DFT results

According to PBEsol on HSE06 geometries, Zn on Ga's site next to a vacancy of As in zinc-blende GaAs (space group F-43m) (charge +1, spin 1/2, about Cs symmetry, nucleus: Ga with 4 As at 2.45 to 2.47 Å, 4.03 Å from the atom with the most spin, mean of 2 alike) (remark: this charge is never the stable one; the isotropic part lacks core polarization) has a ⁶⁹Ga isotropic hyperfine coupling of 47.0 MHz and a dipolar hyperfine coupling T(⁶⁹Ga) (A∥ = A_iso + 2T) of 3.85 MHz.
At the r2SCAN on HSE06 geometries level, a S_{O}-Zn_{Ga} pair in β-Ga2O3 (charge 0, spin 1/2, on the Ga site with 4 O at a mean 1.84 Å and the O site with 3 Ga at a mean 1.91 Å, about Cs symmetry, nucleus: Ga with 4 O at 1.83 to 1.88 Å, 3.21 Å from the atom with the most spin, mean of 2 alike) (remark: this charge is never the stable one; the isotropic part lacks core polarization; in a test radical the isotropic part was over 25% off the all-electron value) shows a ⁶⁹Ga isotropic hyperfine coupling of -13.9 MHz and a dipolar hyperfine coupling T(⁶⁹Ga) (A∥ = A_iso + 2T) of 0.29 MHz.
At the r2SCAN on HSE06 geometries level, a N_{P}-Si_{Ga} pair in zinc-blende GaP (space group F-43m, no. 216) (charge 0, spin 1/2, about Cs symmetry, nucleus: Ga with 1 N at 2.12 Å and 3 P at 2.39 to 2.41 Å, 3.29 Å from the atom with the most spin) (remark: probably depends on the cell's size; rough, as it's sensitive to the k-mesh; the isotropic part lacks core polarization; in a test radical the isotropic part was over 25% off the all-electron value) shows a ⁶⁹Ga isotropic hyperfine coupling of 204 MHz and a dipolar hyperfine coupling T(⁶⁹Ga) (A∥ = A_iso + 2T) of 7.37 MHz.
According to r2SCAN on HSE06 geometries, a Be_{Ga}-Fe_{Ga} pair in wurtzite GaN (charge 0, spin 3, about C1 symmetry, nucleus: Ga with 4 N at 1.93 to 1.95 Å, 4.5 Å from the atom with the most spin) (remark: a state with opposed spins is lower; not HSE06's ground state; the isotropic part lacks core polarization; in a test radical the isotropic part was over 25% off the all-electron value) has a ⁶⁹Ga isotropic hyperfine coupling of -16.3 MHz and a dipolar hyperfine coupling T(⁶⁹Ga) (A∥ = A_iso + 2T) of 0.25 MHz.